crystal & symmetry & theory & result \\
\hline
Br1 Ca2 H2 I1 O2 & Cm & r2SCAN & b-axis hole effective mass 0.34 m₀ \\
K14Ba2O9 & P-3 & HSE06 & calculated smallest direct gap 2.91 eV; calculated E_gap with SO coupling 2.83 eV \\
C2 Ir1 La1 & Cc & r2SCAN & density of states at the Fermi level with spin-orbit coupling 0.14 per eV per atom; cohesive energy per atom with spin-orbit coupling (SOC) 6.78 eV atom⁻¹ \\
Au2 Zn1 Zr1 & Pmmn & r2SCAN & G-modulus 21.3 GPa; Young modulus 60.9 GPa; Poisson's coefficient ν 0.43; D_calc 12.9 g/cm³; bulk modulus −V(∂P/∂V) 141 GPa; universal elastic anisotropy (AU) 4.6 \\